Task: estimate the ωB97M-V//ωB97X-D3(BJ) result for the gas-phase dissociation ScCp2Br → ScCpBr + Cp (remark: not checked against measurements).
Answer: energy required to break the bond at T = 0 K 4.09 eV

Q: What does HSE give for Pt at the Zr position (Pt_Zr) in monoclinic zirconium dioxide (charge -1, spin 1/2, about C1 symmetry, nucleus: Pt with 6 O at 1.98 to 2.29 Å, part of the defect and with the most spin) (remark: transition-metal guests' couplings missed their lab check; this charge is never the stable one; the orbital term is left out, and may be large)?
A: The b(¹⁹⁵Pt) (A∥ = a_iso + 2b) is 247 MHz.

Task: estimate the HSE06 ΔSCF on r2SCAN+rVV10 geometries result for a C atom (in a molecule with no bond to the surface; bonded to 2 H and 2 C; one of 2 alike) of intact adsorbed butanal on α-cristobalite SiO2(101) with 2.4 OSiMe3 and 2.4 OH per nm² (coverage 0.61 per nm²) (remark: its lab check passed, but had no case like this; one of several forms of this termination; at best metastable, as a reacted form is lower).
Answer: C 1s binding energy (referenced to the vacuum level of the adsorbate-free surface, calibrated to one measured line) 290.13 eV

Task: estimate the LAK on r2SCAN geometries result for a Zn atom (bonded to 4 O; 3.83 Å from the defect) at interstitial H (charge -1; as H on metal; nearest metals Ga at 1.7 Å, In at 2.1 Å, Zn at 3.5 Å, Ga at 3.6 Å and Ga at 3.8 Å) in In-Ga-Zn oxide (amorphous, 1:2:1 metal atomic ratio) (remark: such values missed their lab check; a learned potential made the glass; usually not the lowest form at this charge; includes a lasting rearrangement of the glass).
Answer: QCC C_Q for Zn-67 27.0 MHz

Q: What does harmonic transition-state theory on r2SCAN+rVV10//rev-vdW-DF2 give for the surface reaction RhF6_ads → RhF5_ads + F_ads on Rh(111) with 9.9 × 10¹⁴ cm⁻² of preadsorbed Si (slab cell with a surface area of 1.01 nm²) (remark: the same calculation in rev-vdW-DF2 missed its lab check on clean surfaces' barriers; an adsorbed state may be short-lived; it may split as it lands; the slab's lower magnetic state isn't used; may be too fast, as any rise to the separated fragments isn't counted; further bonds break past the saddle)?
A: The log10(kf/s⁻¹) at 200 °C is 12.0, the log10(kf/s⁻¹) at 300 °C is 12.2 and the log10(kf/s⁻¹) at 400 °C is 12.3.

Task: estimate the r2SCAN on r2SCAN+rVV10 geometries result for a Cl atom (bonded to Mo, and to Si and Co of the surface) of intact adsorbed MoOCl4 on Si-terminated bare CoSi2(111) surface (outermost trilayer Si-Co-Si) (adsorption density 0.91 nm⁻²) (remark: partly dissociated, with a bond stretched by over 18%; at best metastable, as a reacted form is lower).
Answer: ground-state q_Bader(Cl) -0.60 e, Bader atomic charge q(Cl) in the core-hole final state, hole charge counted -0.07 e and increase in the adsorbate's Bader electron population with the core hole (an overestimate of the charge transfer) 0.59

Q: What does PBEsol on HSE06 geometries give for an interstitial Fe atom (Fe_i) in germanium (at the measured lattice, charge +1, spin 3/2, about C3v symmetry, nucleus: Ge with 4 Ge at 2.43 to 2.49 Å and 1 Fe at 2.57 Å, 2.57 Å from the atom with the most spin)?
A: The spin density integrated over the atom's Voronoi cell is 0.020 electrons.

Q: What does PBEsol on HSE06 geometries give for B on Si's site next to interstitial H in HfSiO4 (I41/amd) (charge +1, spin 1/2, about C1 symmetry, nucleus: Si with 4 O at 1.62 to 1.63 Å, 3.2 Å from the atom with the most spin)?
A: The spin density integrated over the atom's Voronoi cell is -0.001 electrons.

Q: What does r2SCAN+rVV10 give for a gain peak (mostly the bend of NH bonded to two B and Si) in the infrared difference spectrum (after less before, reacting groups only, field normal to the surface, 20 cm-1 line width) of the step N-H* + B2H6 → N-B2H5* + H2 on (0001)-oriented β-Si3N4 with 6.0 NH2 and 6.0 NH surface species per nm² (1.5 nm² per periodic cell) (remark: not checked against measurements; the product may have lower forms)?
A: The integrated absorption intensity A gained per cell, as for one IR line of equal height is 37 km/mol.

Q: What does ωB97M-V/SMD//B3LYP-D4 give for the third transition state in the aqueous cleavage of the Ge-O bond of GeF3-OSi(OH)3 (a cluster model of a silicate of Ge) by HF (3 further explicit waters, etchant at 1 mol/L, associative path; at this point: H transfer)?
A: The WBI of the Ge–O bond to the leaving group is 0.45, the central Ge atomic charge (IAO) is 1.87 e and the intrinsic atomic orbital (IAO) charge of the departing oxygen is -0.88 e.

Task: estimate the r²SCAN result for an O atom (bonded to 4 Zn; 3.08 Å from the defect) at interstitial H (charge -1; as H on metal; nearest metals Zn at 1.6 Å, Ga at 2.2 Å, Ga at 2.6 Å, Ga at 3.0 Å and Zn at 3.1 Å) in In-Ga-Zn oxide (amorphous, 1:1:4 metal atomic ratio) (remark: such values missed their lab check; a learned potential made the glass; usually not the lowest form at this charge; includes a lasting rearrangement of the glass).
Answer: ¹⁷O quadrupole coupling C_Q (eQV_zz/h) -2.37 MHz and quadrupolar asymmetry parameter ηQ 0.55

Task: estimate the r²SCAN result for an O atom (bonded to 2 In and 1 Ga; 3.45 Å from the defect) at an O vacancy with one H 2.3 Å away (charge -1; as H on metal; the missing O was bonded to 1 In and 3 Ga; the metals nearest to the vacant site are Ga at 1.6 Å, Ga at 1.7 Å, Ga at 2.3 Å, In at 2.7 Å and Ga at 3.3 Å) in amorphous oxide of In and Ga in the atomic ratio 1:2 (remark: such values missed their lab check; a learned potential made the glass; metals trap two of the electrons, and in HSE06 such forms are almost never as stable as charge +1; the sign means little, as η is near 1).
Answer: ¹⁷O quadrupole coupling C_Q (eQV_zz/h) -4.21 MHz and quadrupolar asymmetry parameter ηQ 0.97

Task: estimate the r2SCAN on r2SCAN+rVV10 geometries result for an N atom (in C7H11HfN; bonded to 2 C and Hf; accepting 2 H bonds from O) of the adsorbed product of the step O-H* + O-Hf(C5H5)(NMe2)2* → (O)2Hf(C5H5)(NMe2)* + HNMe2 (earlier: HfCp(NMe2)3 binds at O-H and loses NMe2 as HNMe2) on hydroxyl-terminated hexagonal La2O3(0001) with a surface OH density of 10.0 nm⁻² (adsorption density 0.83 nm⁻²) (remark: one of several forms of this termination; the surface is metastable, as it has a lower form; the product may have lower forms; a little less sure, as it converged slowly).
Answer: Bader atomic charge q(N) in the core-hole final state, hole charge counted -1.22 e and increase in the adsorbate's Bader electron population with the core hole (an overestimate of the charge transfer) 0.20

Q: What does r²SCAN give for a Ga atom (bonded to 5 O at 1.82 to 2.06 Å) in amorphous oxide of Ga and Zn in the atomic ratio 5:1 (pristine, quenched model 8) (remark: such values missed their lab check; a learned potential made the glass)?
A: The quadrupole interaction constant C_Q of the ⁷¹Ga nucleus is 14.6 MHz and the quadrupolar asymmetry parameter ηQ is 0.74.

Task: estimate the r2SCAN ΔSCF on r2SCAN+rVV10 geometries result for a Mo atom (in a molecule with no bond to the surface; bonded to 4 N) of intact adsorbed Mo(NtBu)2(NMe2)2 on hydroxylated α-Al2O3(0001) (15.3 bridging OH/nm²) (adsorption density 0.73 nm⁻²) (remark: its lab check passed, but had no case like this; its calibration, in a metal, may not carry over; less sure for a transition metal in a compound).
Answer: Mo 3d5/2 binding energy (referenced to the vacuum level of the adsorbate-free surface, calibrated to one measured line) 234.58 eV

Q: What does ωB97M-V/C-PCM//B3LYP-D4 give for nucleophilic cleavage of the Si–O bond in Si(OH)3-OH by aqueous F⁻ (microsolvated by 4 extra waters, 1 mol/L etchant, associative route) (remark: this method missed its lab check)?
A: The relative Gibbs energy of the pre-reactive complex (25 °C, separated reactants as zero) is -1.5 kJ/mol, the G(TS1) − G(separated reactants) for Si–F formation at 25 °C is 33.2 kJ/mol, the free energy of the adduct intermediate relative to the isolated reactants at 25 °C is 21.4 kJ/mol, the Gibbs free energy ΔG at 25 °C of the second transition state, in which the Si–O bond breaks and H is transferred, referenced to infinitely separated reactants is 61.7 kJ/mol and the G_rel of the product complex (25 °C, reference: infinitely separated reactants) is 17.1 kJ/mol.